First-principles data

formula & space group & system & functional & remark & result \\
\hline
Nb-Al compound NbAl3 & I4/mmm & D0₂₂-type, [110] shear on (001), only the resolved shear stress nonzero & DFT-PBEsol & the same calculation in r2SCAN missed its lab check; in r2SCAN an instability sets in before the peak & ideal shear strength τ_max (first peak of true stress vs. strain) 17.6 GPa \\
tungsten selenide WSe2 & P6_3/mmc & polytype 2H, shear plane (10-10), shear direction [-12-10], other σij = 0 & HSE06 on r2SCAN+rVV10 geometries & the same calculation in r2SCAN+rVV10 missed its lab check & ideal shear strength (estimated at r2SCAN+rVV10's peak strain) 10.6 GPa \\
palladium silicide Pd2Si & P-62m & Fe2P-type, (01-10)[0001] shear, other stress components relaxed & DFT (r2SCAN) & this method missed its lab check; in r2SCAN an instability sets in before the peak & ideal shear strength τ_max (first peak of true stress vs. strain) 12.9 GPa; theoretical strength as a fraction of the shear modulus (τth/μ) 0.125 \\
zirconium sulfide ZrS2 & P-3m1 & 1T, (0001)[1-100] shear, other stresses relaxed & rev-vdW-DF2 & the same calculation in r2SCAN+rVV10 missed its lab check; the indices depend on the axes' setting, which may be turned 180° about c from the usual one & ideal shear strength τ_max (first peak of true stress vs. strain) 0.50 GPa \\
tungsten carbide WC & P-6m2 & WC structure, sheared on the (0001) plane in the [1-100] direction with 4 GPa superimposed hydrostatic pressure, other stresses relaxed, stress and strain measured from the pressurized state & DFT (r2SCAN) & not checked against measurements & ideal shear strength τ_max (first peak of true stress vs. strain) 37.9 GPa; critical engineering shear strain at the stress peak 15.7 % \\
Co-Al compound CoAl & Pm-3m & shear plane (110), shear direction [001], isotropic tension held at 2 GPa, remaining stresses relaxed, with the hydrostatically expanded crystal as the stress and strain reference & DFT (r2SCAN) & not checked against measurements; run without spin, though a magnetic state lies lower at the highest stress & ideal shear strength τ_max (first peak of true stress vs. strain) 25.3 GPa; critical engineering shear strain at the stress peak 28 % \\
Nb & Im-3m & shear plane (110), shear direction [1-10], remaining stresses zero & DFT-PBEsol & the same calculation in r2SCAN missed its lab check; in r2SCAN an instability sets in before the peak & ideal shear strength τ_max (first peak of true stress vs. strain) 9.64 GPa \\
Hf & P6_3/mmc & shear plane (0001), shear direction [1-100], remaining stresses zero & DFT-PBEsol & the same calculation in r2SCAN missed its lab check & ideal shear strength τ_max (first peak of true stress vs. strain) 5.45 GPa \\
NbN & Fm-3m & under a constant hydrostatic pressure of 4 GPa, in shear on (110) along [1-10], other stresses relaxed, stress and strain counted from the hydrostatic state & DFT-PBEsol & not checked against measurements; in r2SCAN the structure is unstable, or nearly so, even before it's strained; earlier instabilities weren't tested & ideal shear strength τ_max (first peak of true stress vs. strain) 29.9 GPa; critical engineering shear strain at the stress peak 17.5 % \\
Pt-Al compound PtAl2 & Fm-3m & C1 fluorite lattice, fully relaxed shear along [11-2] on the (111) plane & RPBE & the same calculation in r2SCAN missed its lab check; in r2SCAN an instability sets in before the peak & ideal shear strength τ_max (first peak of true stress vs. strain) 10.3 GPa \\
molybdenum silicide Mo5Si3 & I4/mcm & W5Si3-type, (110)[1-11] shear, other stress components relaxed & RPBE & the same calculation in r2SCAN missed its lab check & ideal shear strength τ_max (first peak of true stress vs. strain) 17.4 GPa \\
indium oxide In2O3 & Ia-3 & bixbyite (Ia-3), shear system (011)[11-1] with the other five stress components relaxed & DFT (r2SCAN) & this method missed its lab check; earlier instabilities weren't tested & ideal shear strength τ_max (first peak of true stress vs. strain) 12.6 GPa \\